When kravtsovite (Ag2PdS) is calculated with MACE-MPA-0 (machine-learned potential), the volume is 17.8 Å³ per atom.

We ran rVV10 on V3Se2Te4 (P-6m2) and found that its formation energy is -0.33 eV per atom.

When Ge4SSe3 (Pm) is calculated with mBJ, the electron effective mass is 0.29 electron masses.

When NiSi3TaTi (Amm2) is calculated with r²SCAN, the density is 7.370 g/cm³, the mean distance to the nearest neighbour is 2.536 Å, the lattice constant a is 3.534 Å, the lattice constant b is 3.550 Å, the lattice constant c is 13.35 Å and the mean distance from the Ta site to its 12 nearest neighbours is 2.821 Å.

We ran GGA-PBEsol on Ta5Cr2 (R-3m) (+0.75% biaxial strain in the (0001) plane) and found that its volume is 16.0 Å³ per atom.

When NO3Zr6 (R32) (R32 order with 0% unlike pairs) is calculated with GGA-PBEsol, the volume is 14.1 Å³ per atom.

We ran rSCAN on AgCrP2S6 (P2/c) (remark: not the ground state) and found that its largest spin moment on one atom is 3.020 μB.

We ran GGA-PBEsol on Fe8Ge4Li3Zn (I4/mmm) (remark: without LO-TO splitting) and found that its highest zone-center phonon is 537 cm⁻¹.